Simulation summary

La6PtBi2 in P-62m, hexagonal
functional: r²SCAN+rVV10
net magnetization: 0.040 T
degree of spin polarisation at the Fermi energy: -17 %

Ba3Pt2In9 in Immm, orthorhombic
functional: r2SCAN
E_form: -0.6 eV atom⁻¹